## RhNi₃La₂Ge₄ in C222
optB88-vdW results
near-Fermi-level density of states (DOS, window half-width ≈ 0.4 eV): 0.652 states/eV per atom

## IrTiSc in P31m, Mn_Ti defect, site fraction 1/9
r²SCAN results
near-Fermi-level density of states (DOS, window half-width ≈ 0.4 eV): 0.936 states/eV per atom
near-EF spin polarization: -1.49 %
M_tot per cell: 1.226 μ_B
maximum local spin moment: 3.879 μ_B

## In₂Cu in I4₁/acd, Va_Cu⁰ defect, periodic cell with 24 atoms
HSE results
near-Fermi-level density of states (DOS, window half-width ≈ 0.4 eV): 0.284 states/eV per atom

## ZrFe4Al8 in I4/mmm, neutral Fe-on-Al antisite (12-fold site), 26-atom cell
GGA-PBEsol results
near-Fermi-level density of states (DOS, window half-width ≈ 0.4 eV): 0.591 states/eV per atom
near-EF spin polarization: -20.05 %
M_tot per cell: 12.93 μ_B
maximum local spin moment: 2.130 μ_B

## Au₃PdW in Cm
GGA-PBEsol results
near-Fermi-level density of states (DOS, window half-width ≈ 0.4 eV): 0.842 states/eV per atom
ΔE_mix vs. I4/m WPd₄ and I4/m WAu₄: -55.77 meV atom⁻¹

## La3Sn4Bi in I4/mcm, Pb substituting for Sn, 1 in 16
HSE12s results
near-Fermi-level density of states (DOS, window half-width ≈ 0.4 eV): 0.473 states/eV per atom

## Ni₂ZrGe₃ in I4/mmm, As_Ge defect (5-fold site), site fraction 1/12
HSE results
near-Fermi-level density of states (DOS, window half-width ≈ 0.4 eV): 0.260 states/eV per atom

## NiIr₄ in C2/m
SG4 results
near-Fermi-level density of states (DOS, window half-width ≈ 0.4 eV): 1.164 states/eV per atom

## InSb2AlAs4 in I-4
TM results
near-Fermi-level density of states (DOS, window half-width ≈ 0.4 eV): 0.451 states/eV per atom

## Co4PtNi2 in Cm
GGA-PBEsol results
near-Fermi-level density of states (DOS, window half-width ≈ 0.4 eV): 1.171 states/eV per atom
near-EF spin polarization: -66.78 %
maximum local spin moment: 1.753 μ_B

## BiInPt₅ in P4/mmm
r²SCAN+SOC results
near-Fermi-level density of states (DOS, window half-width ≈ 0.4 eV): 0.381 states/eV per atom

## MoNb₇ in P4/mmm, Mo_Nb⁰ defect (site 1 of 4), periodic cell with 32 atoms
HSE results
near-Fermi-level density of states (DOS, window half-width ≈ 0.4 eV): 1.050 states/eV per atom

## NbTa₅C₆ in P3̄m1, Ta_Nb⁰ defect, periodic cell with 48 atoms
r²SCAN results
near-Fermi-level density of states (DOS, window half-width ≈ 0.4 eV): 0.287 states/eV per atom

## ZrHf₂N₂ in R3m
r²SCAN results
near-Fermi-level density of states (DOS, window half-width ≈ 0.4 eV): 0.339 states/eV per atom

## BaRh2P2 in I4/mmm, Ir substituting for Rh, 1 in 10
GGA-PBEsol results
near-Fermi-level density of states (DOS, window half-width ≈ 0.4 eV): 0.609 states/eV per atom

## InNiCu₂ in Cmcm
GGA-PBEsol results
near-Fermi-level density of states (DOS, window half-width ≈ 0.4 eV): 0.434 states/eV per atom
ΔE_mix vs. P63/mmc Cu₃In and P63/mmc Ni₃In: -16.08 meV atom⁻¹